Calculated properties

Calculations on C at the Σ3 (111)[1-10] STGB in bcc W (interstitial solute, areal density 1.44 nm⁻²) with DFT-r2SCAN yield a nearest-neighbour C–W spacing (minimum) of 2.15 angstrom, a net atomic charge of the C solute from Bader analysis of -1.64 e and an additional expansion perpendicular to the boundary plane vs. the clean boundary of 0.02 angstrom.
With ωB97M-V//r2SCAN+rVV10, we obtain for the ligand transfer O* + Hhfac → O-H* + hfac*, which hands hfac to a top Zr atom (originally bonded to 6 O) on uncovered monoclinic ZrO2 (-111) (simulation cell with a 1.33 nm² cross-section parallel to the surface) (remark: not checked against measurements) a reaction energy from the separated reactants to the product of -2.64 eV and a reaction energy (from the separated reactants to the product, in the surface's lowest form found) of -3.20 eV.
Calculations on a Zn atom (bonded to 4 O at 1.92 to 2.39 Å) in amorphous InGaZnO4 (cooled at 3 K/ps) (defect-free, quenched sample 1) with DFT-r2SCAN (remark: such values missed their lab check; a learned potential made the glass) yield a ⁶⁷Zn quadrupole coupling constant (C_Q) of 36.7 MHz and an asymmetry ηQ of the quadrupole coupling tensor of 0.47.
Calculations on P42/nmc Hf0.5Zr0.5O2 containing 6.25 cation% La, compensating O vacancies on 1.56% and further uncompensated O vacancies on 1.56% of the O sites (fully relaxed, single Hf15Zr15La2O62 SQS) with DFT-HSE06 (remark: not checked against measurements; the tetragonal cell is distorted, and is tetragonal only on average) yield a computed band gap (counting any defect levels) of 2.17 eV.